Measurements on W (Im-3m) find a longitudinal speed of sound of 5.2 km/s (298 K), a transverse speed of sound of 2.86 km/s (298 K) and a Debye temperature of 312 K (298 K). When body-centered cubic wolfram is calculated with EAM (force field), the longitudinal wave velocity of the polycrystalline aggregate is 5.194 km s⁻¹, the transverse acoustic velocity v_T in polycrystalline form is 2.869 km s⁻¹ and the Debye temperature (elastic) is 378.9 K. We ran PET-OMat-S (machine-learned potential) on monoclinic Ag3CuAu2Sn2 (space group #6) and found that its arithmetic mean of the Voigt and Reuss shear moduli is 16.84 GPa, its polycrystalline Young's modulus (Hill) is 47.01 GPa, its ν (Hill average) is 0.395, its longitudinal wave velocity of the polycrystalline aggregate is 2.949 km s⁻¹, its transverse acoustic velocity v_T in polycrystalline form is 1.227 km s⁻¹ and its Debye temperature (elastic) is 155.2 K. We ran MACE-MPA-0 (machine-learned potential) on rhombohedral LiInCl2 (space group #166) (under 9 GPa pressure) and found that its volume is 18.7 Å^3/atom. In experiments on LaFeO3 (orthorhombic perovskite, Pnma), the saturation moment per atom is 0.0088 μB (single crystal, in a saturating field, weak ferromagnetic moment of canted antiferromagnet). We ran PBE+rVV10L on LaFeO3 (space group R-3c) (started as R-3c) and found that its net magnetic moment μ is 0.59 μB/atom.